At the DFT-PBEsol level, a neutral Y vacancy (8-fold site) in Y5Sb3 (P63/mcm) (32-atom cell) shows a mean density of states in a window of roughly ±0.4 eV centred on EF of 0.752 states/eV per atom.

According to DFT-PBEsol, the Pb_Al defect (site 2 of 2) in monoclinic InAl2B2As5 (Cm, #8) (1 out of 6) (remark: doubtful: it relaxed to a cell whose proportions differ from the given one's by over 8%) has a calculated energy gap between occupied and unoccupied states of 0.000 eV.

At the DFT (r2SCAN) level, the Cd_Ge defect in wurtzite-derived MgGeN2 (1 out of 8) shows a lattice parameter a of 5.585 Å, a unit cell dimension b of 6.659 Å, a c lattice constant of 5.208 Å, a mean dopant-site bond length (CN = 4) of 2.172 Å and a change in average atomic volume of 3.162 %.

According to r2SCAN+rVV10, a (110)-oriented surface of cubic Ni2CuSb (Fm-3m, #225) (d_slab = 4.2 Å) has a mean density of states in a window of roughly ±0.2 eV centred on EF of 0.828 states/eV per atom.

At the hybrid DFT (HSE06) level, the Al_Ni (q = 0) defect in orthorhombic Co2NiAgAl4 (Cmmm, #65) (32-atom supercell, referenced to the pure elements) (remark: doubtful: it includes the strain energy of another functional's geometry) shows a ΔEf of 2.01 eV.

At the HISS level, tetragonal YGa6 (P4/nbm, #125) shows a calculated Eg of 0.00 eV.

At the PET-OMat-S (machine-learned potential) level, rhombohedral Pb4SSe2Te (R3m, #160) shows a volume of 30.5 Å³ per atom.

According to HSE06+D3(BJ), the V_S (q = 0) defect (site 2 of 5) in trigonal Sn4PtS10 (P-3m1, #164) (cell size N_atoms = 45) has a calculated widest DOS gap near the Fermi level EF of 1.468 eV and a calculated energy gap between occupied and unoccupied states of 1.468 eV.

According to DFT-PBEsol, monoclinic Ta4MoWO12 (C2/m, #12) has a mean density of states in a window of roughly ±0.4 eV centred on EF of 0.473 states/eV per atom, a spin polarization near EF of 7.31 % and a maximum site-projected spin moment of 1.477 μ_B.

According to DFT-PBEsol, a (100)-oriented surface of tetragonal NpAs2 (P4/nmm, #129) (d_slab = 7.8 Å) has an E_surf of 1.46 J/m^2.

At the BEEF-vdW level, the (110) surface of Nb3W2Mo (P4mm) (9.0 Å film) shows a calculated Eg of 0.00 eV.

At the DFT-PBEsol level, Ba substituting for La in orthorhombic LaGaO3 (Pnma) (1 in 8) (remark: doubtful: the moment doesn't fit the electron count, so bands are partly filled on this k-mesh) shows a total magnetic moment per cell of 0.725 μ_B and a maximum site-projected spin moment of 0.067 μ_B.

According to DFT (r2SCAN), a (010)-oriented surface of orthorhombic Sc5BiTe4 (Immm, #71) (d_slab = 5.8 Å) has a WF of 3.65 eV.

At the hybrid DFT (HSE06) level, a (10-10)-oriented surface of hexagonal ScS (P63/mmc, #194) (d_slab = 12.3 Å) shows a mean density of states in a window of roughly ±0.2 eV centred on EF of 0.458 states/eV per atom.

According to DFT (r2SCAN), a (10-10)-oriented surface of trigonal Ru3Ir2Co (P-3m1, #164) (d_slab = 6.9 Å) has a ⟨dNN⟩ of 2.558 Å, a slab thickness between the outermost nuclei of 6.039 Å and a shortest interatomic contact of 2.441 Å.

According to DFT (r2SCAN), monoclinic Cd4Zn2Se5Te (Cm, #8) has a lattice parameter a of 15.84 Å, a unit cell dimension b of 4.267 Å and a c lattice constant of 10.21 Å.